First-principles data

compound & space group & case & theory & remark & result & measured \\
\hline
Ba2Sc2O5 & C2/m & - & r2SCAN (on a learned potential's structures, which DFT didn't relax again where its forces were small, with any size correction from that potential's own relaxations) & here with no correction for the supercell's size & activation barrier for oxygen vacancy migration in three dimensions 1.73 eV & - \\
Zr2Zn2Al & Cmmm & - & r2SCAN meta-GGA & - & elongation of the crystal's equilibrium form 1.09; equilibrium crystal shape (ECS) flatness 1.072; dominant facet family's share of the equilibrium crystal shape (ECS) area 40 %; surface energy weighted by Wulff facet area fractions 1.72 J/m2; 5 nm particle formation energy -0.182 eV atom⁻¹; sphericity of the Wulff shape 0.94 & - \\
silver cadmium gallium selenide (AgCdGaSe$_3$) & I-42d & - & HSE06 hybrid DFT & - & theoretical minimum direct band gap 1.26 eV; theoretical E$_{gap}$ with SO coupling 1.20 eV; calculated density 5.53 g/cm³; energy above the convex hull of competing phases 9 meV per atom & - \\
Ti6Ni16Si7 & Fm-3m & (211) surface, no spin & r2SCAN meta-GGA & - & specific surface energy 2.6 J/m2 & - \\
Hf$_3$C$_2$N & P-3m1 & - & r2SCAN meta-GGA & - & G-modulus 201 GPa; E-modulus 479 GPa & - \\
intermetallic Hf$_2$Ni$_3$Cu$_4$ & C2/m & - & r2SCAN meta-GGA & - & mean formation energy of a set of vacancies 1.81 eV & - \\
lanthanum yttrium oxide (LaY$_3$O$_6$) & Ia-3 & Cl interstitial & the study of a defect (r2SCAN, against HSE06's band edges) & - & ΔH$_f$ of the defect at E$_F$ = E$_{VBM}$ + E$_g$/2 in its most favorable growth limit 3.08 eV; interstitial formation energy at mid-gap (elemental reference) 1.20 eV & - \\
CrAs & P63/mmc & (20-21) surface & r2SCAN meta-GGA & - & specific surface energy 1.5 J/m2 & - \\
AlZnSbTe & P3m1 & - & HSE06+D3 & - & formation energy -0.3 eV atom⁻¹ & - \\
calcium zirconium oxide (Ca$_2$ZrO$_4$) & Pbam & - & G0W0 from r2SCAN & - & theoretical electronic energy gap E$_g$ in the G0W0 approximation 6.23 eV & - \\
intermetallic Li$_3$BaIn$_9$ & C2/m & - & r2SCAN meta-GGA & - & G-modulus 17 GPa; E-modulus 45 GPa & - \\
ordered MoSe$_{0.5}$S$_{1.5}$ & P3m1 & - & r2SCAN+D4 & - & calculated density 5.41 g/cm³; energy above the convex hull of competing phases 7 meV per atom & - \\
Y2Si3 & Imm2 & - & r2SCAN meta-GGA & with most of the surface rearranged & elongation of the crystal's equilibrium form 1.05; equilibrium crystal shape (ECS) flatness 1.1; dominant facet family's share of the equilibrium crystal shape (ECS) area 33 %; surface energy weighted by Wulff facet area fractions 0.91 J/m2; 5 nm particle formation energy -0.514 eV atom⁻¹; sphericity of the Wulff shape 0.93 & - \\
tantalum iron silicide (Ta$_4$Fe$_4$Si$_7$) & I4/mmm & - & r2SCAN+rVV10 & - & theoretical band gap 0.0 eV & - \\
Ba4CaCrSi8B4O28 & Fmm2 & - & PBE0 & the magnetic order is undecided & net magnetic moment μ 0.1 μB per atom & - \\
iron zinc germanide (Fe$_{14}$ZnGe) & Cmmm & (001) surface & RPBE & - & RPBE ΔE$_{ads}$(*O) -0.716 eV & - \\
Sc$_2$Sr$_2$Ge$_2$O & I4/mmm & - & r2SCAN meta-GGA & - & V/N 23 Å3/atom & - \\
sphalerite zinc selenide & - & - & HSE06 hybrid DFT & - & theoretical minimum direct band gap 2.47 eV; theoretical E$_{gap}$ with SO coupling 2.33 eV & band gap = 2.7 eV (p-type), band gap = 2.58 eV (298 K, direct) \\
ordered Na$_{0.875}$Li$_{0.125}$SrMnH$_6$ & Cm & - & r2SCAN meta-GGA & - & V/N 11 Å3/atom & - \\
Ba$_2$Zn$_2$P$_2$O$_{11}$Te & P2$_1$/c & - & r2SCAN+U ΔSCF, scaled to measurement & - & estimated lowest 4f→5d absorption energy of Ce³⁺ 4.29 eV & - \\
yttrium iridium telluride (Y$_5$Ir$_2$Te$_2$) & Cmce & (100) surface & r2SCAN+rVV10 & - & specific surface energy 0.6 J/m2 & - \\
ordered Ga$_{0.25}$Al$_{0.75}$N (31-3) & Cm & - & r2SCAN meta-GGA & - & specific surface energy 2.4 J/m2 & - \\
ordered Ca$_7$Hg$_{0.5}$Cd$_{0.5}$O$_8$ & P4/mmm & - & HSE06 hybrid DFT & - & net magnetic moment μ 0.0 μB per atom & - \\
intermetallic Pd$_3$Cu$_2$ (105) & P4/mmm & - & r2SCAN meta-GGA & - & specific surface energy 1.5 J/m2 & - \\
Al$_5$CuS$_8$ thiospinel & - & - & r2SCAN meta-GGA & - & clamped-ion permittivity ε$_∞$ computed with the r2SCAN functional 6.13 & - \\
TiPb$_7$Li$_8$K$_8$F$_{48}$ & P312 & - & PBE0 & - & formation energy -2.6 eV atom⁻¹ & - \\
hexagonal tantalum disilicide & - & - & RPBE & - & RPBE ΔE$_{ads}$(*O) -1.63 eV; energy of adsorption of CO (GGA-RPBE) -1.46 eV; O adsorption energy minus CO adsorption energy (RPBE) -0.17 eV & - \\
WMgSrBaO$_6$ & F-43m & - & r2SCAN meta-GGA & - & formation energy -3.0 eV atom⁻¹ & - \\
CaPd2Cu3 & P6/mmm & (11-21) surface & r2SCAN meta-GGA & on (11−21), C next to Pd, H to Cu and Pd & dissociation barrier of adsorbed CH$_4$ (r2SCAN) 1.17 eV; r2SCAN CH$_4$(g) dissociative chemisorption barrier 0.959 eV; energy of dissociatively adsorbed CH$_4$ with adjacent fragments, using the r²SCAN functional 0.56 eV; E$_{TS}$ for CH$_4$ dissociation in r2SCAN 0.96 eV & - \\
Cu2HgSiSe3S & Cm & neutral Cu vacancy, Cu-rich & r2SCAN meta-GGA & - & formation energy 0.2 eV & - \\
NaInCl$_4$ (sodium tetrachloroindate) & C2/m & - & r2SCAN+rVV10 & - & formation energy -1.7 eV atom⁻¹ & - \\
AgC$_4$N$_3$ (silver tricyanomethanide) & Ima2 & - & r2SCAN+rVV10 & - & V/N 15 Å3/atom & - \\